{"compound": "monoclinic ordered Ag3Al0.5In1.5", "space_group": "Cm, monoclinic", "method": "LDA", "remark": "doubtful: it includes the strain energy of another functional's geometry", "formation enthalpy [eV per atom]": 0.00}
{"compound": "tetragonal Zr3Se2 (zirconium selenide)", "space_group": "I4/mmm, tetragonal", "system": "under 1.5 GPa pressure", "method": "LDA", "theoretical energy gap [eV]": 0.00}
{"compound": "MgMnMo2O8", "space_group": "P2", "method": "mTASK", "largest local spin magnetic moment μ_spin [μB]": 4.611}
{"compound": "triclinic C8H6BrN3O2", "space_group": "P-1, triclinic", "system": "biaxial ε∥ = -2.4%, (001) plane", "method": "DD-r2SCANH", "theoretical lowest direct band-gap energy E_dir [eV]": 5.519}
{"compound": "tetragonal CuGa4AlTe8 (copper gallium aluminum telluride)", "space_group": "P-42m, tetragonal", "system": "ε_[001] = +3%, uniaxial", "method": "HSE06", "threshold energy for strong absorption (10 per micrometer) [eV]": 2.516, "optical reflectance for 589 nm light [%]": 27.78, "optical constant n at 589 nm": 3.203, "extinction coefficient at 589 nm": 0.272, "optical constant n at 193 nm": 1.814, "extinction coefficient at 193 nm": 2.423}
{"compound": "orthorhombic intermetallic Rh5Sn3", "space_group": "Cmmm, orthorhombic", "system": "biaxial ε∥ = -1.2%, (001) plane", "method": "PBEsol", "N(E) within ~0.2 eV of EF [states/eV per atom]": 0.573, "strain energy per atom [meV per atom]": 4.413, "mean in-plane stress (negative in compression) [GPa]": -3.622}
{"compound": "hexagonal Zr5Ge3 (zirconium germanide)", "space_group": "P63/mcm, hexagonal", "system": "biaxial ε∥ = +2%, (0001) plane", "method": "PBEsol", "V/N [Å³ per atom]": 19.9}
{"compound": "orthorhombic BaAg2GeSe2Te2", "space_group": "Fmm2, orthorhombic", "method": "PET-OMAD-S (machine-learned potential)", "remark": "without LO-TO splitting", "maximum zone-center phonon frequency (no LO-TO splitting) [cm-1]": 262}